Relaxed structures from a DFT study of Ga on Si's site at the Si core of the Frank partial of vacancy type in SiC (P63mc)

They can include metastable forms and reference structures, such as a clean host or a free molecule. Learned potentials proposed many of the starting structures, and made any amorphous part.

The defect in the perfect supercell (C384GaSi383, charge -1), relaxed in r2SCAN:
768
Lattice="15.992 -20.1532 0 15.992 20.1532 0 0 0 12.3107" pbc="T T T"
Si 17.768 -17.632 0.002
C 17.769 -15.734 -0.001
Si 15.991 -15.116 -0.001
C 10.661 -13.228 0
C 15.992 -13.225 0
C 21.323 -13.226 -0.001
Si 14.215 -12.596 0
Si 19.546 -12.596 0
C 8.885 -10.702 0
C 14.215 -10.7 0
C 19.546 -10.701 0
Si 10.661 -10.078 0
Si 15.992 -10.078 0
Si 21.323 -10.078 0
C 10.662 -8.189 0
C 15.992 -8.189 0
C 21.323 -8.189 0
Si 7.108 -7.558 0
Si 12.438 -7.558 0
Si 17.769 -7.558 0
Si 23.1 -7.558 0
C 7.113 -5.666 -0.001
C 12.44 -5.664 0
C 17.769 -5.663 0
C 23.099 -5.664 0
Si 5.333 -5.039 0.002
Si 10.662 -5.04 0
Si 15.992 -5.04 0
Si 21.323 -5.04 0
Si 26.656 -5.039 0
C 10.665 -3.151 0
C 15.993 -3.151 0
C 21.322 -3.151 0
C 26.651 -3.151 0
Si 3.564 -2.529 0.011
Si 8.886 -2.521 -0.001
Si 14.216 -2.52 0
Si 19.546 -2.52 0
Si 24.878 -2.521 0.001
C 3.555 -0.626 0.002
C 8.886 -0.625 0
C 14.216 -0.625 0
C 19.546 -0.625 0
C 24.876 -0.625 0
Si 0.006 0.011 0.009
Si 5.326 -0.005 0.001
Si 10.661 -0.002 0
Si 15.992 -0.001 0
Si 21.323 -0.002 0
Si 26.656 -0.003 0.001
C 5.333 1.889 0
C 10.662 1.887 0
C 15.992 1.887 0
C 21.323 1.887 0
C 26.653 1.887 0
Si 7.106 2.517 0
Si 12.438 2.518 0
Si 17.769 2.518 0
Si 23.101 2.518 0
Si 28.433 2.516 0.001
C 7.109 4.413 0
C 12.438 4.412 0
C 17.769 4.412 0
C 23.1 4.413 0
C 28.43 4.414 0
Si 5.331 5.038 0
Si 10.661 5.036 0
Si 15.992 5.037 0
Si 21.323 5.037 0
Si 26.655 5.036 0
C 10.661 6.925 0
C 15.992 6.924 0
C 21.323 6.925 0
Si 8.884 7.556 0
Si 14.215 7.557 0
Si 19.546 7.557 0
Si 24.877 7.556 0
C 14.215 9.45 0
C 19.546 9.45 0
C 8.884 9.451 0
Si 10.662 10.075 0
Si 15.992 10.078 0
Si 21.323 10.075 -0.001
C 10.661 11.963 0
C 15.992 11.962 -0.001
Si 12.44 12.596 0
Si 17.768 12.602 0.001
C 12.437 14.489 0
C 17.768 14.49 0.001
Si 15.106 -17.632 1.539
C 15.103 -15.734 1.539
Si 13.327 -15.116 1.539
Si 18.658 -15.116 1.539
C 13.326 -13.226 1.539
C 18.658 -13.225 1.539
Si 11.55 -12.597 1.539
Si 16.881 -12.596 1.539
C 11.55 -10.701 1.539
C 16.881 -10.7 1.539
C 22.211 -10.701 1.539
Si 7.996 -10.078 1.539
Si 13.326 -10.078 1.539
Si 18.657 -10.078 1.539
C 7.997 -8.191 1.539
C 13.327 -8.189 1.539
C 18.657 -8.189 1.539
C 23.988 -8.189 1.539
Si 9.773 -7.558 1.539
Si 15.104 -7.558 1.539
Si 20.435 -7.558 1.539
Si 25.766 -7.558 1.539
C 9.776 -5.664 1.539
C 15.104 -5.663 1.539
C 20.434 -5.663 1.539
C 25.764 -5.664 1.539
Si 7.997 -5.04 1.539
Si 13.327 -5.04 1.539
Si 18.658 -5.04 1.539
Si 23.989 -5.04 1.539
C 2.77 -3.186 1.539
C 8.003 -3.152 1.539
C 13.328 -3.151 1.539
C 18.657 -3.151 1.539
C 23.986 -3.151 1.539
C 29.319 -3.15 1.539
Si 6.221 -2.523 1.539
Si 11.55 -2.52 1.539
Si 16.881 -2.52 1.539
Si 22.212 -2.52 1.539
Si 27.548 -2.521 1.539
C 6.221 -0.626 1.539
C 11.551 -0.625 1.539
C 16.881 -0.625 1.539
C 22.21 -0.625 1.539
C 27.541 -0.625 1.539
C 0.889 -0.514 1.539
Si 2.655 0.011 1.539
Si 7.994 -0.003 1.539
Si 13.326 -0.002 1.539
Si 18.658 -0.001 1.539
Si 23.989 -0.002 1.539
Si 29.326 -0.008 1.539
C 2.677 1.907 1.539
C 7.997 1.887 1.539
C 13.327 1.887 1.539
C 18.657 1.887 1.539
C 23.988 1.887 1.539
C 29.32 1.887 1.539
Si 4.444 2.524 1.539
Si 9.772 2.517 1.539
Si 15.103 2.518 1.539
Si 20.435 2.518 1.539
Si 25.767 2.517 1.539
C 4.446 4.42 1.539
C 9.773 4.412 1.539
C 15.104 4.412 1.539
C 20.434 4.412 1.539
C 25.765 4.413 1.539
Si 7.996 5.036 1.539
Si 13.327 5.037 1.539
Si 18.658 5.037 1.539
Si 23.989 5.036 1.539
C 7.996 6.926 1.539
C 13.327 6.924 1.539
C 18.657 6.925 1.539
C 23.988 6.925 1.539
Si 6.219 7.557 1.539
Si 11.55 7.557 1.539
Si 16.881 7.558 1.539
Si 22.211 7.557 1.539
C 16.881 9.45 1.539
C 22.212 9.45 1.539
C 11.55 9.45 1.539
Si 7.996 10.075 1.539
Si 13.328 10.077 1.539
Si 18.657 10.078 1.539
C 13.327 11.963 1.539
C 18.659 11.962 1.539
Si 15.105 12.602 1.539
Si 20.438 12.592 1.539
C 15.104 14.49 1.539
C 20.448 14.473 1.539
Si 13.332 15.118 1.539
Si 18.671 15.122 1.539
Ga 16.881 17.637 1.539
C 15.986 -18.246 3.087
Si 17.768 -17.632 3.076
C 17.769 -15.734 3.078
Si 15.991 -15.116 3.079
C 10.661 -13.227 3.078
C 15.992 -13.225 3.078
C 21.323 -13.226 3.079
Si 14.215 -12.596 3.078
Si 19.546 -12.596 3.078
C 8.885 -10.702 3.078
C 14.215 -10.7 3.078
C 19.546 -10.701 3.078
Si 10.661 -10.078 3.078
Si 15.992 -10.078 3.078
Si 21.323 -10.078 3.078
C 10.662 -8.189 3.078
C 15.992 -8.189 3.078
C 21.323 -8.189 3.078
Si 7.108 -7.558 3.078
Si 12.438 -7.558 3.078
Si 17.769 -7.558 3.078
Si 23.1 -7.558 3.078
C 7.113 -5.666 3.079
C 12.44 -5.664 3.078
C 17.769 -5.663 3.078
C 23.099 -5.664 3.078
Si 5.333 -5.039 3.076
Si 10.662 -5.04 3.078
Si 15.992 -5.04 3.078
Si 21.323 -5.04 3.078
Si 26.656 -5.039 3.078
C 5.351 -3.152 3.088
C 10.665 -3.151 3.078
C 15.993 -3.151 3.078
C 21.322 -3.151 3.078
C 26.65 -3.151 3.078
Si 3.564 -2.529 3.067
Si 8.886 -2.521 3.079
Si 14.216 -2.52 3.078
Si 19.546 -2.52 3.078
Si 24.878 -2.521 3.077
C 3.555 -0.626 3.076
C 8.886 -0.625 3.078
C 14.216 -0.625 3.078
C 19.546 -0.625 3.078
C 24.876 -0.625 3.078
C 30.208 -0.626 3.079
Si 0.006 0.011 3.069
Si 5.326 -0.004 3.077
Si 10.661 -0.002 3.078
Si 15.992 -0.001 3.078
Si 21.323 -0.002 3.078
Si 26.656 -0.004 3.077
C 5.333 1.889 3.078
C 10.662 1.887 3.078
C 15.992 1.887 3.078
C 21.323 1.887 3.078
C 26.653 1.887 3.078
Si 7.106 2.517 3.078
Si 12.438 2.518 3.078
Si 17.769 2.518 3.078
Si 23.101 2.518 3.078
Si 28.433 2.516 3.077
C 7.109 4.413 3.078
C 12.438 4.412 3.078
C 17.769 4.412 3.078
C 23.1 4.413 3.078
C 28.43 4.414 3.078
Si 5.331 5.038 3.078
Si 10.661 5.036 3.078
Si 15.992 5.037 3.078
Si 21.323 5.037 3.078
Si 26.655 5.036 3.078
C 10.661 6.925 3.078
C 15.992 6.924 3.078
C 21.323 6.925 3.078
Si 8.884 7.556 3.078
Si 14.215 7.557 3.078
Si 19.546 7.557 3.078
Si 24.877 7.556 3.078
C 14.215 9.45 3.078
C 19.546 9.45 3.078
C 8.884 9.451 3.078
Si 10.662 10.076 3.078
Si 15.992 10.078 3.078
Si 21.323 10.075 3.079
C 10.661 11.963 3.078
C 15.991 11.962 3.079
C 21.325 11.959 3.08
Si 12.44 12.596 3.078
Si 17.768 12.602 3.077
C 12.437 14.489 3.078
C 17.768 14.49 3.077
Si 15.984 15.122 3.09
Si 14.219 17.624 3.091
C 15.94 16.967 3.166
Si 15.103 -17.629 4.619
C 15.101 -15.733 4.62
Si 13.326 -15.115 4.617
Si 18.657 -15.116 4.617
C 13.326 -13.225 4.617
C 18.658 -13.226 4.617
Si 11.55 -12.596 4.617
Si 16.881 -12.596 4.617
C 11.55 -10.701 4.617
C 16.881 -10.7 4.617
C 22.211 -10.701 4.617
Si 7.996 -10.078 4.617
Si 13.327 -10.078 4.617
Si 18.658 -10.078 4.617
C 7.997 -8.19 4.617
C 13.327 -8.189 4.617
C 18.657 -8.189 4.617
C 23.987 -8.19 4.617
Si 9.773 -7.558 4.617
Si 15.104 -7.558 4.617
Si 20.434 -7.558 4.617
Si 25.766 -7.558 4.616
C 9.776 -5.664 4.617
C 15.104 -5.663 4.617
C 20.434 -5.663 4.616
C 25.763 -5.664 4.616
Si 7.998 -5.039 4.617
Si 13.327 -5.04 4.617
Si 18.658 -5.04 4.617
Si 23.989 -5.04 4.616
C 8.005 -3.151 4.62
C 13.329 -3.151 4.617
C 18.657 -3.151 4.616
C 23.985 -3.151 4.616
C 29.299 -3.152 4.627
C 2.665 -3.149 4.614
Si 6.225 -2.522 4.619
Si 11.551 -2.52 4.617
Si 16.881 -2.52 4.616
Si 22.211 -2.52 4.616
Si 27.537 -2.522 4.621
C 0.886 -0.626 4.615
C 6.221 -0.625 4.617
C 11.551 -0.625 4.617
C 16.881 -0.625 4.617
C 22.21 -0.625 4.617
C 27.54 -0.625 4.617
Si 2.662 -0.009 4.612
Si 7.995 -0.003 4.617
Si 13.327 -0.002 4.617
Si 18.658 -0.001 4.617
Si 23.989 -0.002 4.616
Si 29.323 -0.005 4.614
C 2.665 1.887 4.616
C 7.997 1.887 4.617
C 13.327 1.887 4.617
C 18.657 1.887 4.617
C 23.988 1.887 4.617
C 29.318 1.889 4.618
Si 4.44 2.516 4.615
Si 9.772 2.518 4.617
Si 15.104 2.518 4.617
Si 20.435 2.518 4.617
Si 25.766 2.517 4.616
C 4.442 4.414 4.616
C 9.773 4.413 4.617
C 15.104 4.412 4.617
C 20.434 4.412 4.617
C 25.765 4.413 4.617
Si 7.996 5.036 4.617
Si 13.327 5.037 4.617
Si 18.658 5.037 4.617
Si 23.989 5.036 4.617
C 7.996 6.925 4.617
C 13.327 6.924 4.617
C 18.657 6.924 4.617
C 23.988 6.925 4.617
Si 6.219 7.557 4.617
Si 11.55 7.556 4.617
Si 16.881 7.557 4.616
Si 22.211 7.556 4.617
C 11.549 9.449 4.617
C 16.881 9.45 4.616
C 22.212 9.449 4.617
Si 7.996 10.075 4.617
Si 13.326 10.074 4.617
Si 18.657 10.078 4.616
C 13.324 11.958 4.617
C 18.657 11.963 4.616
Si 15.102 12.592 4.62
Si 20.433 12.597 4.616
C 15.096 14.472 4.626
C 20.435 14.489 4.616
Si 13.326 15.114 4.62
Si 18.654 15.118 4.612
Si 16.866 17.624 4.617
C 15.99 -18.264 6.156
Si 17.768 -17.638 6.154
C 17.768 -15.739 6.155
Si 15.991 -15.115 6.156
C 10.661 -13.227 6.155
C 15.993 -13.225 6.156
C 21.323 -13.227 6.155
Si 14.215 -12.596 6.155
Si 19.546 -12.597 6.156
C 8.885 -10.702 6.156
C 14.215 -10.701 6.155
C 19.546 -10.701 6.156
Si 10.661 -10.078 6.156
Si 15.992 -10.078 6.155
Si 21.323 -10.078 6.155
C 10.662 -8.189 6.156
C 15.992 -8.189 6.155
C 21.322 -8.189 6.155
Si 7.107 -7.557 6.155
Si 12.438 -7.558 6.156
Si 17.769 -7.558 6.155
Si 23.1 -7.558 6.155
C 7.109 -5.664 6.156
C 12.44 -5.663 6.156
C 17.769 -5.663 6.155
C 23.098 -5.664 6.155
Si 5.329 -5.038 6.154
Si 10.662 -5.04 6.156
Si 15.993 -5.04 6.155
Si 21.323 -5.04 6.155
Si 26.652 -5.04 6.156
C 5.333 -3.151 6.156
C 10.665 -3.151 6.157
C 15.993 -3.151 6.155
C 21.321 -3.151 6.155
C 26.644 -3.152 6.158
Si 3.55 -2.522 6.151
Si 8.887 -2.52 6.157
Si 14.216 -2.52 6.155
Si 19.546 -2.52 6.155
Si 24.873 -2.521 6.157
C 3.554 -0.625 6.155
C 8.886 -0.625 6.156
C 14.216 -0.625 6.155
C 19.545 -0.625 6.155
C 24.874 -0.625 6.156
C 30.206 -0.626 6.156
Si 0.002 -0.005 6.152
Si 5.328 -0.004 6.155
Si 10.661 -0.002 6.156
Si 15.992 -0.001 6.155
Si 21.323 -0.002 6.155
Si 26.654 -0.003 6.155
C 5.331 1.887 6.155
C 10.662 1.887 6.155
C 15.992 1.887 6.155
C 21.322 1.887 6.155
C 26.652 1.887 6.156
Si 7.106 2.517 6.155
Si 12.438 2.518 6.155
Si 17.769 2.518 6.155
Si 23.1 2.518 6.155
Si 28.431 2.516 6.155
C 7.108 4.413 6.155
C 12.438 4.412 6.155
C 17.769 4.412 6.155
C 23.099 4.413 6.155
C 28.429 4.414 6.156
Si 5.33 5.035 6.155
Si 10.661 5.036 6.155
Si 15.992 5.037 6.155
Si 21.323 5.037 6.155
Si 26.654 5.036 6.155
C 10.661 6.924 6.155
C 15.992 6.924 6.155
C 21.323 6.925 6.155
Si 8.884 7.556 6.155
Si 14.215 7.556 6.155
Si 19.546 7.557 6.155
Si 24.877 7.556 6.155
C 14.215 9.449 6.155
C 8.884 9.45 6.155
C 19.546 9.45 6.155
Si 10.661 10.075 6.155
Si 15.993 10.075 6.156
Si 21.322 10.076 6.155
C 10.659 11.962 6.156
C 15.993 11.958 6.157
C 21.323 11.963 6.155
Si 12.438 12.594 6.155
Si 17.768 12.597 6.155
C 12.433 14.486 6.157
C 17.768 14.489 6.155
Si 15.988 15.114 6.156
C 15.99 17.001 6.169
Si 14.214 17.629 6.156
Si 15.105 -17.637 7.694
C 15.103 -15.739 7.694
Si 13.327 -15.117 7.694
Si 18.656 -15.118 7.694
C 13.327 -13.227 7.694
C 18.658 -13.227 7.694
Si 11.55 -12.597 7.694
Si 16.881 -12.596 7.694
C 11.55 -10.702 7.694
C 16.881 -10.7 7.694
C 22.211 -10.702 7.694
Si 7.996 -10.078 7.694
Si 13.327 -10.078 7.694
Si 18.658 -10.078 7.694
C 7.997 -8.19 7.694
C 13.327 -8.189 7.694
C 18.657 -8.189 7.694
C 23.987 -8.19 7.694
Si 9.772 -7.558 7.694
Si 15.104 -7.558 7.694
Si 20.434 -7.558 7.694
Si 25.765 -7.559 7.694
C 9.774 -5.663 7.694
C 15.105 -5.663 7.694
C 20.434 -5.663 7.694
C 25.761 -5.665 7.694
Si 7.995 -5.039 7.694
Si 13.328 -5.04 7.694
Si 18.658 -5.04 7.694
Si 23.987 -5.04 7.694
C 2.666 -3.15 7.695
C 7.999 -3.151 7.694
C 13.329 -3.151 7.694
C 18.657 -3.151 7.694
C 23.982 -3.151 7.694
C 29.313 -3.153 7.694
Si 6.217 -2.521 7.694
Si 11.552 -2.52 7.694
Si 16.881 -2.52 7.694
Si 22.209 -2.52 7.694
Si 27.539 -2.522 7.694
C 0.888 -0.625 7.694
C 6.22 -0.625 7.694
C 11.552 -0.625 7.694
C 16.881 -0.625 7.694
C 22.209 -0.625 7.694
C 27.54 -0.626 7.694
Si 2.664 -0.005 7.694
Si 7.995 -0.003 7.694
Si 13.327 -0.002 7.694
Si 18.658 -0.001 7.694
Si 23.988 -0.002 7.694
Si 29.321 -0.004 7.694
C 2.665 1.887 7.694
C 7.996 1.887 7.694
C 13.328 1.887 7.694
C 18.657 1.887 7.694
C 23.987 1.887 7.694
C 29.318 1.887 7.694
Si 4.44 2.516 7.694
Si 9.772 2.517 7.694
Si 15.104 2.518 7.694
Si 20.435 2.518 7.694
Si 25.766 2.517 7.694
C 4.442 4.413 7.694
C 9.773 4.412 7.694
C 15.104 4.412 7.694
C 20.434 4.412 7.694
C 25.764 4.413 7.694
Si 7.995 5.036 7.694
Si 13.327 5.037 7.694
Si 18.658 5.037 7.694
Si 23.988 5.036 7.694
C 7.996 6.925 7.694
C 13.327 6.924 7.694
C 18.658 6.924 7.694
C 23.988 6.925 7.694
Si 6.219 7.556 7.694
Si 11.55 7.556 7.694
Si 16.881 7.556 7.694
Si 22.211 7.557 7.694
C 11.549 9.45 7.694
C 16.881 9.448 7.694
C 22.211 9.451 7.694
Si 7.996 10.075 7.694
Si 13.327 10.075 7.694
Si 18.657 10.077 7.694
C 13.326 11.961 7.694
C 18.657 11.963 7.694
Si 15.104 12.594 7.694
Si 20.433 12.597 7.694
C 15.101 14.485 7.694
C 20.434 14.49 7.694
Si 13.325 15.112 7.694
Si 18.654 15.116 7.694
Si 16.876 17.63 7.694
C 15.991 -18.264 9.233
Si 17.768 -17.638 9.235
C 17.768 -15.739 9.233
Si 15.992 -15.115 9.232
C 10.661 -13.227 9.233
C 15.993 -13.225 9.232
C 21.323 -13.227 9.233
Si 14.215 -12.596 9.233
Si 19.546 -12.597 9.233
C 8.885 -10.702 9.233
C 14.215 -10.701 9.233
C 19.546 -10.701 9.233
Si 10.661 -10.078 9.233
Si 15.992 -10.078 9.233
Si 21.323 -10.078 9.233
C 10.662 -8.189 9.233
C 15.992 -8.189 9.233
C 21.322 -8.189 9.233
Si 7.107 -7.557 9.233
Si 12.438 -7.558 9.233
Si 17.769 -7.558 9.233
Si 23.1 -7.558 9.233
C 7.109 -5.664 9.233
C 12.44 -5.663 9.233
C 17.769 -5.663 9.233
C 23.098 -5.664 9.233
Si 5.329 -5.038 9.234
Si 10.662 -5.04 9.233
Si 15.993 -5.04 9.233
Si 21.323 -5.04 9.233
Si 26.652 -5.04 9.232
C 5.333 -3.151 9.233
C 10.665 -3.151 9.232
C 15.993 -3.151 9.233
C 21.321 -3.151 9.233
C 26.644 -3.152 9.23
Si 3.55 -2.521 9.238
Si 8.887 -2.52 9.232
Si 14.216 -2.52 9.233
Si 19.546 -2.52 9.233
Si 24.873 -2.521 9.232
C 3.554 -0.625 9.233
C 8.886 -0.625 9.233
C 14.216 -0.625 9.233
C 19.545 -0.625 9.233
C 24.874 -0.625 9.233
C 30.206 -0.626 9.233
Si 0.002 -0.005 9.237
Si 5.328 -0.004 9.234
Si 10.661 -0.002 9.233
Si 15.992 -0.001 9.233
Si 21.323 -0.002 9.233
Si 26.654 -0.003 9.233
C 5.331 1.887 9.233
C 10.662 1.887 9.233
C 15.992 1.887 9.233
C 21.322 1.887 9.233
C 26.652 1.887 9.233
Si 7.106 2.517 9.233
Si 12.438 2.518 9.233
Si 17.769 2.518 9.233
Si 23.1 2.518 9.233
Si 28.431 2.517 9.233
C 7.108 4.413 9.233
C 12.439 4.412 9.233
C 17.769 4.412 9.233
C 23.099 4.413 9.233
C 28.429 4.414 9.233
Si 5.33 5.035 9.233
Si 10.661 5.036 9.233
Si 15.992 5.037 9.233
Si 21.323 5.037 9.233
Si 26.654 5.036 9.233
C 10.661 6.924 9.233
C 15.992 6.924 9.233
C 21.323 6.925 9.233
Si 8.884 7.556 9.233
Si 14.215 7.556 9.233
Si 19.546 7.557 9.233
Si 24.877 7.556 9.233
C 14.215 9.449 9.233
C 8.884 9.45 9.233
C 19.546 9.45 9.233
Si 10.661 10.075 9.233
Si 15.993 10.075 9.232
Si 21.322 10.076 9.233
C 10.659 11.962 9.233
C 15.993 11.958 9.231
C 21.323 11.963 9.233
Si 12.438 12.594 9.233
Si 17.768 12.597 9.234
C 12.433 14.486 9.232
C 17.768 14.489 9.233
Si 15.988 15.114 9.233
C 15.99 17.001 9.22
Si 14.214 17.629 9.232
Si 15.103 -17.629 10.77
C 15.101 -15.733 10.769
Si 13.326 -15.115 10.771
Si 18.657 -15.116 10.772
C 13.326 -13.225 10.772
C 18.658 -13.226 10.771
Si 11.55 -12.596 10.772
Si 16.881 -12.596 10.772
C 11.55 -10.701 10.772
C 16.881 -10.7 10.772
C 22.211 -10.701 10.772
Si 7.996 -10.078 10.772
Si 13.327 -10.078 10.772
Si 18.658 -10.078 10.772
C 7.997 -8.19 10.771
C 13.327 -8.189 10.772
C 18.657 -8.189 10.772
C 23.987 -8.19 10.772
Si 9.773 -7.558 10.772
Si 15.104 -7.558 10.772
Si 20.434 -7.558 10.772
Si 25.766 -7.558 10.772
C 9.776 -5.664 10.771
C 15.104 -5.663 10.772
C 20.434 -5.663 10.772
C 25.763 -5.664 10.772
Si 7.998 -5.039 10.771
Si 13.327 -5.04 10.772
Si 18.658 -5.04 10.772
Si 23.989 -5.04 10.772
C 8.005 -3.151 10.768
C 13.329 -3.151 10.772
C 18.657 -3.151 10.772
C 23.985 -3.151 10.772
C 29.299 -3.152 10.762
C 2.665 -3.15 10.774
Si 6.225 -2.522 10.77
Si 11.551 -2.52 10.772
Si 16.881 -2.52 10.772
Si 22.211 -2.52 10.772
Si 27.537 -2.522 10.768
C 0.886 -0.625 10.773
C 6.221 -0.625 10.771
C 11.551 -0.625 10.772
C 16.881 -0.625 10.772
C 22.21 -0.625 10.772
C 27.54 -0.625 10.771
Si 2.662 -0.009 10.777
Si 7.995 -0.003 10.772
Si 13.326 -0.002 10.772
Si 18.657 -0.001 10.772
Si 23.989 -0.002 10.772
Si 29.323 -0.005 10.775
C 2.665 1.887 10.773
C 7.997 1.887 10.772
C 13.327 1.887 10.772
C 18.657 1.887 10.772
C 23.988 1.887 10.772
C 29.318 1.889 10.771
Si 4.44 2.516 10.773
Si 9.772 2.518 10.772
Si 15.104 2.518 10.772
Si 20.435 2.518 10.772
Si 25.766 2.517 10.772
C 4.442 4.414 10.772
C 9.773 4.413 10.772
C 15.104 4.412 10.772
C 20.434 4.412 10.772
C 25.765 4.413 10.772
Si 7.996 5.036 10.772
Si 13.327 5.037 10.772
Si 18.658 5.037 10.772
Si 23.989 5.036 10.772
C 7.996 6.925 10.772
C 13.327 6.924 10.772
C 18.657 6.925 10.772
C 23.988 6.925 10.772
Si 6.219 7.557 10.772
Si 11.55 7.556 10.772
Si 16.881 7.557 10.772
Si 22.211 7.556 10.772
C 11.549 9.449 10.772
C 16.881 9.45 10.772
C 22.212 9.449 10.771
Si 7.996 10.075 10.772
Si 13.326 10.074 10.772
Si 18.657 10.078 10.772
C 13.324 11.958 10.771
C 18.657 11.963 10.772
Si 15.102 12.592 10.768
Si 20.433 12.597 10.773
C 15.096 14.472 10.762
C 20.436 14.489 10.773
Si 13.326 15.113 10.769
Si 18.654 15.118 10.777
Si 16.866 17.624 10.771
C 15.94 16.967 12.223
C 15.986 -18.246 12.301
C 5.352 -3.152 12.301
C 30.208 -0.626 12.309
C 21.325 11.959 12.309
Si 15.984 15.122 12.299
Si 14.219 17.624 12.297
